{"formula": "SiH3 adsorbed on the PF3-precovered (4.3 nm⁻²), Co/Si-terminated CoSi(100) surface", "case": "supercell area of 1.17 nm²", "xc": "rev-vdW-DF2", "shortest bond from adsorbate Si to surface Co [Å]": 2.25, "shortest bond from adsorbate Si to surface Si [Å]": 2.77, "shortest bond from adsorbate H to surface Co [Å]": 1.56, "longest Si-H bond length within the adsorbate [Å]": 1.75}